[PBE] ScZr3 (space group Pm-3m): ΔEf = 0.03 eV per atom
[PBEsol] Hf2SiAs3 (space group P-4m2): ΔEf = -0.80 eV per atom
[r2SCAN] Sc2TeO6 (space group P321): ΔEf = -2.70 eV per atom
[r2SCAN] CaNi4B (space group P6/mmm): ΔEf = -0.28 eV per atom
[r2SCAN+rVV10] Sr2ThP2 (space group P-3m1): ΔEf = -1.30 eV per atom
[r2SCAN] LaScO3 (space group Imma): ΔEf = -3.82 eV per atom
[r2SCAN+rVV10] KTa3SnSb4 (space group P6/mmm): ΔEf = -0.23 eV per atom
[r2SCAN] SmNi4Si (space group Cmmm): ΔEf = -0.56 eV per atom